1. regular Si-Si bond with added F near the interface of SiO2 on relaxed Si0.25Ge0.75(001), 0.7 Å from interface 2 on the Si0.25Ge0.75 side: HSE06 (remark: one site in one model; a metastable level; this method missed its lab check) transition level above valence band of Si0.25Ge0.75 (+1/0) 0.41 eV